DFT results

At the optB86b-vdW level, the AbBcBbA BcCaCcB → AbBcBbA CaAbAaC interlayer slide in parallel bilayer WSi2N4 (P_⊥ = 8 GPa, sites bottom → top, anions uppercase) (remark: the same calculation in r2SCAN+rVV10 missed its lab check) shows a Frenkel–Kontorova width of a shear-type domain wall of 4.07 nm.